V (Im3̄m), Ge(V), 1 of 32 replaced by SevenNet-0 (machine-learned potential) -> substitution energy -0.82 eV
ScIrGa (P-62m), (10-10) surface, 18.2 Å film by vdW-DF-C09 -> density of states within about 0.2 eV of the Fermi level 0.616 states/eV per atom
WNbB(001) slab (Cmcm), t_film = 7.9 Å by DFT-HSE06 -> density of states within about 0.2 eV of the Fermi level 0.393 states/eV per atom
V6CrOs3Ru2 (Immm) by PET-OMat-S (machine-learned potential) -> bulk modulus 255 GPa
Cu₂Pt₅Nb (C2/m), neutral Pt(Cu), supercell size: 32 atoms by DFT-r2SCAN -> density of states within about 0.4 eV of the Fermi level 0.604 states/eV per atom
InAg₂Au (P4/mmm), neutral Vac(Au), supercell size: 32 atoms by DFT-r2SCAN -> density of states within about 0.4 eV of the Fermi level 0.308 states/eV per atom
BiMg₅, thin (101̄0)-oriented layer, ~8 Å thick ({11-20} of the parent hexagonal lattice), outermost Mg replaced by Al by DFT-HSE06 -> calculated band gap 0.00 eV
NbCaB₄ (P6/mmm) by SevenNet-l3i5 (machine-learned potential) (remark: without LO-TO splitting) -> highest zone-center phonon frequency 761 cm-1
Pd2Au8Al (C2/m), (100) surface, 13.8 Å film by DFT-r2SCAN -> surface energy 1.28 J/m2
PdNiAu6 (I4/mmm), (100) surface, 10.1 Å film by DFT-PBEsol -> surface energy 1.42 J/m2
BeCN₂(100) slab (I4̄m2), t_film = 5.9 Å by DFT-PBEsol -> ionization energy 6.07 eV
Fe₉W₂Hf (R3̄m), neutral Vac(Fe) (6-fold site), 36-atom supercell, referenced to the pure elements by DFT-PBEsol -> formation energy 1.75 eV
GeSi₅(010) slab (P2₁/m), 7.7 Å thick hydrogen-passivated film by DFT-r2SCAN -> electron affinity 3.39 eV
HfTeH₂(112̄0) slab (R3m), t_film = 10.6 Å by DFT-PBEsol -> ionization energy 4.62 eV
Sc3VIr12 (Im-3m) by SOGGA -> formation energy -0.55 eV/atom
HMgOF (Pmn2₁) by PBEsol+D3 -> mean electron effective mass 0.46 m_e